With PBE, we obtain for orthorhombic ordered Ge<sub>0.25</sub>Si<sub>0.75</sub>O<sub>2</sub> in Cmmm (+3% (010) biaxial strain, out-of-plane dimension fixed) a lowest zone-center optical phonon frequency (negative if imaginary) of 221.5 1/cm.
Calculations on In4SeS3 in P3m1 with PET-MAD-S 1.6+D3(BJ) (machine-learned potential) yield a lowest zone-center optical phonon frequency (negative if imaginary) of 21.32 1/cm.
Calculations on orthorhombic AsB<sub>3</sub>P<sub>2</sub> in Imm2 with GFN1-xTB (tight binding) yield a lowest zone-center optical phonon frequency (negative if imaginary) of 201.3 1/cm.
Calculations on tetragonal Al<sub>2</sub>LuO<sub>6</sub>Y in I-42m with MACE-MPA-0+D3(BJ) (machine-learned potential) yield a lowest zone-center optical phonon frequency (negative if imaginary) of -192.9 1/cm.
With PBEsol, we obtain for tetragonal GeSeSnTe in P4/mmm a lowest zone-center optical phonon frequency (negative if imaginary) of -111.2 1/cm.
With PBE, we obtain for tetragonal BaO<sub>6</sub>SrTi<sub>2</sub> in P4mm a lowest zone-center optical phonon frequency (negative if imaginary) of -97.30 1/cm.
With PET-OMAD-S (machine-learned potential), we obtain for tetragonal AgAl<sub>3</sub> in P4/mmm (-3% (001) biaxial strain, out-of-plane dimension fixed) a lowest zone-center optical phonon frequency (negative if imaginary) of 92.32 1/cm.
Calculations on SnGeSi2O8 in P2/m with rigid-ion Morse (force field) yield a lowest zone-center optical phonon frequency (negative if imaginary) of -89.16 1/cm.
With PET-OMat-S (machine-learned potential), we obtain for rhombohedral STe<sub>2</sub>Zr<sub>3</sub> in R32 a lowest zone-center optical phonon frequency (negative if imaginary) of 108.5 1/cm.
Calculations on In3PAs2 in P3m1 (+2% uniaxial strain along [0001], other dimensions held) with PBE yield a lowest zone-center optical phonon frequency (negative if imaginary) of 38.34 1/cm.
Calculations on rhombohedral MgO<sub>6</sub>Si<sub>2</sub>Zn in R3 with SevenNet-0 (machine-learned potential) yield a lowest zone-center optical phonon frequency (negative if imaginary) of 145.5 1/cm.
Calculations on trigonal ordered Mg<sub>0.5</sub>Hg<sub>0.5</sub>O in P3m1 with PBEsol yield a lowest zone-center optical phonon frequency (negative if imaginary) of 41.20 1/cm.
With SevenNet-0 (machine-learned potential), we obtain for trigonal NiRu<sub>2</sub> in P-3m1 a lowest zone-center optical phonon frequency (negative if imaginary) of 52.89 1/cm.
Calculations on cubic CdIrLi<sub>2</sub> in F-43m with PET-OMAD-S (machine-learned potential) yield a lowest zone-center optical phonon frequency (negative if imaginary) of 145.9 1/cm.
With PBEsol, we obtain for orthorhombic ordered Ga<sub>0.25</sub>Al<sub>0.75</sub> in Cmmm a lowest zone-center optical phonon frequency (negative if imaginary) of 82.88 1/cm.
With PBEsol, we obtain for a two-dimensional (2D) nanosheet of MoSe<sub>2</sub> (+1% in-plane uniaxial strain perpendicular to the shortest lattice vector) a lowest zone-center optical phonon frequency (negative if imaginary) of 166.8 1/cm.
Calculations on NaTaS3 in R3c with r²SCAN yield a lowest zone-center optical phonon frequency (negative if imaginary) of 69.97 1/cm, a mean electronic dielectric constant ε<sub>∞</sub> of 9.923 and a long-wavelength index of refraction (isotropic average) of 3.150.
Calculations on rhombohedral Ga<sub>6</sub>InP<sub>2</sub>Sb<sub>5</sub> in R3m with SevenNet-l3i5 (machine-learned potential) yield a lowest zone-center optical phonon frequency (negative if imaginary) of 21.35 1/cm.
With PBE, we obtain for marcasite P<sub>2</sub>Ru a lowest zone-center optical phonon frequency (negative if imaginary) of 189.3 1/cm.
With PBE+D3(BJ), we obtain for hexagonal HgO (-0.75% (0001) biaxial strain) a lowest zone-center optical phonon frequency (negative if imaginary) of 37.57 1/cm.
Calculations on trigonal CoN<sub>2</sub> in P-3m1 (same cell size and shape as CoO<sub>2</sub>) with rev-vdW-DF2 yield a lowest zone-center optical phonon frequency (negative if imaginary) of -305.6 1/cm.
With PBE, we obtain for trigonal ordered Cd<sub>0.5</sub>Hg<sub>0.5</sub>Se in P3m1 (uniaxially strained by -0.75% along [1-100]) a lowest zone-center optical phonon frequency (negative if imaginary) of 27.39 1/cm.
Calculations on rhombohedral B<sub>2</sub>NP in R3m (-0.75% (0001) biaxial strain) with PBE yield a lowest zone-center optical phonon frequency (negative if imaginary) of 297.5 1/cm.
With EAM (force field), we obtain for Co3Pd2Ni2 in R3m a lowest zone-center optical phonon frequency (negative if imaginary) of 47.66 1/cm.
With vdW-DF2, we obtain for orthorhombic Al<sub>4</sub>N<sub>3</sub>P in Amm2 a lowest zone-center optical phonon frequency (negative if imaginary) of 163.6 1/cm.
Calculations on trigonal Cu<sub>2</sub>Pt in P-3m1 with EAM (force field) yield a lowest zone-center optical phonon frequency (negative if imaginary) of 69.85 1/cm.
Calculations on tetragonal CdHg<sub>2</sub>SeTe<sub>2</sub> in I-4m2 with SevenNet-l3i5 (machine-learned potential) yield a lowest zone-center optical phonon frequency (negative if imaginary) of 23.75 1/cm.
Calculations on Ta5Ti2C6Si in R3m with SevenNet-l3i5 (machine-learned potential) yield a lowest zone-center optical phonon frequency (negative if imaginary) of 49.67 1/cm.
Calculations on Al2GeSiO7 in Cm with MACE-MPA-0 (machine-learned potential) yield a lowest zone-center optical phonon frequency (negative if imaginary) of 43.78 1/cm.
Calculations on Hf3ZrO8 in P-42m with r²SCAN yield a lowest zone-center optical phonon frequency (negative if imaginary) of 65.34 1/cm, a mean electronic dielectric constant ε<sub>∞</sub> of 4.816, a long-wavelength index of refraction (isotropic average) of 2.195 and a Δn (n<sub>e</sub> − n<sub>o</sub>) of -0.114.
Calculations on rhombohedral InO<sub>3</sub>Sc in R3c with LDA yield a lowest zone-center optical phonon frequency (negative if imaginary) of 144.6 1/cm.
Calculations on TiGeO4 in Cmmm with PBE (remark: doubtful) yield a lowest zone-center optical phonon frequency (negative if imaginary) of 66.49 1/cm, a mean electronic dielectric constant ε<sub>∞</sub> of 6.029 and a long-wavelength index of refraction (isotropic average) of 2.455.